{"compound": "lanthanum lutetium vanadium oxide (La2LuV3O12)", "space_group": "C2/c, #15", "method": "r2SCAN", "shear modulus of elasticity [GPa]": 51, "E [GPa]": 137}
{"compound": "NiCr2O7", "space_group": "Cmcm", "method": "r²SCAN+U", "ρ_calc [g/cc]": 2.88, "ΔE vs. competing phases [meV atom⁻¹]": 22}
{"compound": "Cs2Se2S", "space_group": "Pmn2_1, #31", "method": "HSE06", "calculated band gap [eV]": 1.74}
{"compound": "titanium manganese boride (Ti3MnB8)", "space_group": "P6/mmm, #191", "method": "r2SCAN", "calculated band gap [eV]": 0.00}
{"compound": "scandium magnesium nitride (Sc2Mg6N)", "space_group": "P-3m1, #164", "method": "r2SCAN", "largest atomic magnetic moment [μB]": 0.28, "magnetisation μ_0M [T]": 0.00, "magnitude of the spin polarization at the Fermi level [%]": 0.00, "energy of the lowest non-ferromagnetic order relative to the ferromagnetic state [meV per magnetic atom]": -10}
{"compound": "chalcopyrite BeSnAs2", "space_group": "I-42d", "system": "(110) surface", "method": "r2SCAN", "surface formation energy [J/m^2]": 0.83}
{"compound": "(111) intermetallic Fe9Sn surface", "space_group": "P4/m, #83", "method": "r2SCAN", "surface formation energy [J/m^2]": 2.01}
{"compound": "Ni2(AsO4)F", "space_group": "Pnnm, #58", "method": "r²SCAN+U", "total magnetic moment per atom [Bohr magnetons per atom]": 0.00}